According to ωB97M-V//ωB97X-D3(BJ), the gas-phase dissociative ionization e⁻ + Si(NH2)(OMe)3 → Si(OMe)3⁺ + NH2 + 2 e⁻ (remark: not checked against measurements) has a thermochemical threshold energy at 0 K of 10.97 eV.
At the r2SCAN-D4//ωB97X-D3(BJ) level, the reaction TaFCl₂(g) + e⁻ → TaCl₂⁻(g) + F(g) (remark: not checked against measurements; a ground state's spin is unsure) shows a thermochemical threshold energy at 0 K of 5.28 eV.
At the PBE0-D3(BJ)//ωB97X-D3(BJ) level, the gas-phase ion-pair formation e⁻ + NiF(acac) → Ni(acac)⁺ + F⁻ + e⁻ (acac: acetylacetonato) (remark: not checked against measurements) shows a thermochemical threshold energy at 0 K of 8.51 eV.
At the ωB97M-V//ωB97X-D3(BJ) level, the gas-phase ion-pair formation e⁻ + MgCl(OMe) → Mg(OMe)⁺ + Cl⁻ + e⁻ (remark: not checked against measurements) shows a thermochemical threshold energy at 0 K of 8.56 eV.